First-principles data

Compound & Case & Functional & Density of states within about 0.2 eV of the Fermi level [states/eV per atom] & Spin polarisation near the Fermi level [%] & Largest spin moment on one atom [μB] \\
\hline
Ti3Ga & (111) film, about 9 Å thick, with Zn for the outermost Ga & WC & 1.186 & 3.08 & 0.169 \\